First-principles data

transition-state theory on ωB97M-V//r2SCAN+rVV10 gives the reaction O-H* + HfCl4 → O-HfCl3* + HCl at a full inhibitor layer of FC6H4NH2 (bound by FC6H4NH2 + OH* → C6H5NF* + H2O; 3.3 per nm²), less one molecule per cell, on amorphous HfO2 with 6.7×10¹⁴ OH/cm² (1.19 nm² surface unit cell, gas-phase pressure of 10 Pa) (remark: not checked against measurements; one patch of a glass that a learned potential made; with estimated vibrations) an Arrhenius activation energy at 250 °C, relative to the adsorbed state of 1.75 eV, a log10 of the forward rate constant from the adsorbed state (s⁻¹) at 250 °C of -3.8, a log10 of the backward rate constant (s⁻¹) at 250 °C of 8.1 and a lg of the reactive collision probability at the surface at 250 °C of 0.0.
rev-vdW-DF2//r2SCAN+rVV10 gives MoO2Cl2 adsorbed on a full inhibitor layer of methanesulfonic acid (bound by MeSO3H → CH3SO3* + ½ H2; 5.6 per nm²), less one molecule per cell, on clean TiN(100) surface (1.78 nm² supercell) (remark: not checked against measurements; its electronic state is in doubt) a non-dissociative adsorption energy (negative if bound) of -1.19 eV.
HSE06-D3(BJ)//r2SCAN+rVV10 gives the reaction O-[C10H23Si]* + Hf(NMe2)4 → O-Hf(NMe2)3* + [C10H23Si]NMe2 (Hf(NMe2)4 = tetrakis(dimethylamido)hafnium) at a full inhibitor layer of (dimethylamino)dimethyl(octyl)silane (bound by SiMe2(nOct)(NMe2) + H* → SiC10H23* + C2H7N; 2.8 per nm²), less one molecule per cell, on amorphous SiO2 with 4.1×10¹⁴ OH/cm² (1.45 nm² supercell) (remark: not checked against measurements; one patch of a glass that a learned potential made; other bonds change too; the reference layer relaxed to a lower form; the slab has a lower form) a ΔE, separated reactants → adsorbed products of -0.27 eV.